formula  space group  system  functional  result
Mn2FeCo  P4mm  -  DFT (PBE)  density of states within about 0.2 eV of the Fermi level 0.948 states/eV per atom; mean Fermi velocity 1.898 10⁵ m/s; spin polarisation near the Fermi level 55.80 %; largest spin moment on one atom 2.588 μB
gallium selenide  -  nanosheet, -1.2% biaxial strain in its plane  AM05  ionization potential 5.82 eV